DFT results

| Crystal | System | Functional | (+3/+2) CTL above the VBM [eV] | (+3/+2) CTL below the CBM [eV] | (−1/−2) CTL above the VBM [eV] | (−1/−2) CTL below the CBM [eV] |
|---|---|---|---|---|---|---|
| rhombohedral LAO | complex formed by nitrogen substituting for oxygen and strontium substituting for lanthanum (NO–SrLa) | hybrid DFT (HSE06) | 0.68 | 4.78 | 2.18 | 3.29 |